Calculated properties

Sr-doped monoclinic ZrO2 (P21/c) with Sr on 3.12% of cation sites and charge-compensating vacancies on 1.56% of O sites, epitaxial constraint: polar phase (001), biaxial strain -3%, orientation of lowest energy for this phase, 1 SQS, Zr31SrO63 | LDA (remark: not checked against measurements) | pseudocubic lattice parameter, shortest axis: 4.871 Å | pseudocubic lattice parameter b_pc, with a_pc ≤ b_pc ≤ c_pc: 5.066 Å | max(a_pc, b_pc, c_pc): 5.372 Å
monoclinic β polymorph of Ga2O3 (C2/m) with Ga-site Ge doping (site fraction 8.33%, dopant density 3.2×10²¹/cm³), charge-neutral periodic doping, site bonded to 4 oxygen atoms, cell fixed to the undoped r2SCAN lattice, dopant site symmetry m, no spin-orbit interaction | HSE06 on r²SCAN geometries (remark: not checked against measurements; another form is close in energy, and other methods may prefer it; the Fermi level is uncertain) | Fermi level relative to the conduction band minimum: 1.979 eV
YAG (Al5O12Y3) (space group Ia-3d, no. 230), In_Al, Wyckoff 16a site with 6 O neighbours, mean distance 1.92 Å, chemical potentials set to the elemental phases | HSE (remark: not checked against measurements) | defect formation energy at mid-gap: 4.39 eV | favored charge state for the Fermi level at the gap center: 0.00 e | formation energy in the 0 charge state with the Fermi level at the valence band maximum: 4.39 eV
amorphous In-Ga-O with In:Ga = 1:1, Ga atom (bonded to 4 O at 1.81 to 1.93 Å), non-defective cell, melt-quench realization 3 | HSE06 on r²SCAN geometries (remark: such values missed their lab check; a learned potential made the glass) | gallium-71 quadrupolar coupling C_Q: -19.0 MHz
nitrogen-on-oxygen substitutional defect in InGaZnO4 (amorphous), parent site O, CN = 3: Ga (1.81 Å), Zn (2.00 Å), In (2.10 Å) | HSE (remark: a learned potential made the glass; not checked against measurements, and a related check on crystals missed; a single hole may be bound too weakly; one site in one model) | charge-state transition level (0/+1) under the CBM: 0.66 eV | charge-state transition level (-1/0) under the CBM: 0.75 eV | charge-state transition level (0/+1) referenced to the VBM: 1.69 eV | charge-state transition level (-1/0) referenced to the VBM: 1.60 eV
a-In–Ga–Zn–O with cation ratio In:Ga:Zn = 2:1:1, Ga atom (bonded to 5 O; to 4 O without the defect; 2.64 Å from the defect) at interstitial H (charge -1; as a hydroxyl; nearest metals Ga at 2.5 Å, Ga at 2.6 Å, In at 2.8 Å, Ga at 3.1 Å and Ga at 3.1 Å) | r²SCAN (remark: such values missed their lab check; a learned potential made the glass; it may ionize in a larger cell; metals trap two of the electrons, and in HSE06 such forms are almost never as stable as charge +1; includes a lasting rearrangement of the glass) | gallium-71 quadrupolar coupling C_Q: -24.9 MHz | quadrupolar asymmetry parameter η_Q: 0.32
a-In–Ga–Zn–O with cation ratio In:Ga:Zn = 2:1:2, In atom (neighbours O at 2.10, 2.11, 2.11, 2.14 and 2.28 Å; nearest metal Zn at 3.11 Å; 4.27 Å from the defect) at interstitial H (charge 0; as H on metal; nearest metals Zn at 1.7 Å, In at 2.0 Å, Zn at 3.1 Å, In at 3.2 Å and Ga at 3.3 Å) | LAK on r²SCAN geometries (remark: a learned potential made the glass; the structure isn't a minimum in HSE06; this form is never the stable one in HSE06) | integrated s spin density within the atom's PAW sphere: -0.004 electrons | atomic p spin population (PAW sphere): -0.003 electrons | net spin of d character in the atom's projector augmented-wave sphere: 0.002 electrons
amorphous HfO2 with 6.7 OH per nm², reaction MoO2Cl2 → MoO2Cl* + Cl* at a full inhibitor layer of acetylacetone (enol) (bound by Hacac + OH* → C5H7O2* + H2O; 3.3 per nm²), less one molecule per cell,, 1.19 nm² cell, gas at 10 Pa | transition-state theory on rev-vdW-DF2//r²SCAN+rVV10 (remark: not checked against measurements; from a constrained structure, not a true saddle; one patch of a glass that a learned potential made; the product can fall back, so it assumes a further step that takes 1 s; the top may be a constrained point on the way into the layer; with estimated vibrations) | log10(r_net / s⁻¹) per site at 250 °C, competing reactions neglected: -5.9 | log10(r_net / s⁻¹) per site at 400 °C, competing reactions neglected: -7.6 | log10(r_net / s⁻¹) per site at 550 °C, competing reactions neglected: -8.7
InP, Sb_In, neutral charge state | r²SCAN | separation between the antimony atom and each of its 4 nearest phosphorus atoms: 2.70 Å | radial force constant k_r between Sb and each of its 4 nearest P neighbours: 3.6 eV/Å²
EtSH adsorbed on β-Si3N4(0001) with 6.0 NH2 and 6.0 NH per nm², undissociated, 0.67 molecules/nm² | ωB97M-V//r²SCAN+rVV10 (remark: not checked against measurements) | adsorption energy, defined as E(adsorbate/surface) − E(surface) − E(free adsorbate): -0.45 eV
Nb2B3 (space group Cmcm), averaged over orientations, single crystal with fully diffuse surfaces | r²SCAN + a Boltzmann size-effect model (remark: not checked against measurements; its bulk resistivity comes from a calculation that missed its lab check) | film resistivity ρ at t = 5 nm, T = 295 K: 23.5 μΩ·cm | film resistivity ρ at t = 10 nm, T = 295 K: 18.0 μΩ·cm | film resistivity ρ at t = 20 nm, T = 295 K: 15.1 μΩ·cm | film resistivity ρ at t = 50 nm, T = 295 K: 13.4 μΩ·cm
the gas-phase dissociative electron attachment e⁻ + FeCp(SiH3)(CO)2 → FeCp(CO)2 + SiH3⁻ | ωB97M-V//ωB97X-D3(BJ) (remark: not checked against measurements; the double hybrid and the other functionals disagree) | thermochemical onset at 0 K: 1.05 eV
yttrium–germanium co-doped tetragonal Hf0.5Zr0.5O2 (P42/nmc), on 6.25% and 3.12% of cation sites respectively, with 1.56% of O sites vacant as compensation, zero pressure, one Zr15Hf14Y2GeO63 SQS | r²SCAN+rVV10 (remark: not checked against measurements) | mean electronic dielectric constant: 4.84
reaction Ir(C2H4)2Cp(g) + 18 H2O(g) → Ir(s) + 9 CO2(g) + 49/2 H2(g) | optB88-vdW//rev-vdW-DF2 (remark: this method missed its lab check, putting depositions too far uphill) | electronic reaction energy ΔE_r: 6.10 eV | Gibbs reaction energy at 200 °C, all gases at 1 bar each: -5.45 eV | Gibbs reaction energy at 300 °C, all gases at 1 bar each: -6.97 eV | Gibbs reaction energy at 400 °C, all gases at 1 bar each: -8.55 eV
Ni(Me-amd)2 adsorbed on Ni/Si-terminated NiSi(111), Me-amd: N,N'-dimethylacetamidinate | rev-vdW-DF2 (remark: this method missed its lab check) | energy of adsorption (negative = exothermic): -4.87 eV | formation energy w.r.t. Ni(s) + CH4(g) + NH3(g) + H2(g): 5.56 eV
gaseous GeI4, name: germanium tetraiodide | ωB97M-V//ωB97X-D3(BJ) | I 5p contribution to the orbital from which the electron is removed in vertical ionisation: 100 % | rms radius of the orbital vacated by ionization without geometry relaxation: 2.4 Å